First-principles data

perovskite CaZrO3, (111) film at +2% biaxial strain, space group P21/c, pseudocubic axes a ≤ b ≤ c by LDA (remark: the same calculation in r2SCAN+rVV10 missed its lab check; r2SCAN+rVV10 missed a lab check of how strain shifts anatase's soft mode) → frequency of the a-polarised soft phonon 172 cm-1, soft-mode frequency along the b axis 172 cm-1, frequency of the soft mode polarized along c 84 cm-1, Δε_soft/ε_ion along a 0.16, relative weight of the soft mode in the phonon part of the permittivity (E ∥ b) 0.16, fractional soft-mode contribution to ε_ion along c 0.68
rutile TiO2 with 1 Sn for Ti in 8 formula units, (110) film clamped to the lattice of IrO2, space group P1, the ideal rutile cell's axes a ≤ b by PBEsol (remark: the same calculation in r2SCAN+rVV10 missed its lab check; the cell is polar, so this may be a frozen ferroelectric's response; r2SCAN+rVV10 missed a lab check of how strain shifts anatase's soft mode; undoped rutile TiO2 comes out much too soft) → frequency of the a-polarised soft phonon 38 cm-1, soft-mode frequency along the b axis 38 cm-1, frequency of the soft mode polarized along c 38 cm-1, Δε_soft/ε_ion along a 0.55, relative weight of the soft mode in the phonon part of the permittivity (E ∥ b) 0.58, fractional soft-mode contribution to ε_ion along c 0.11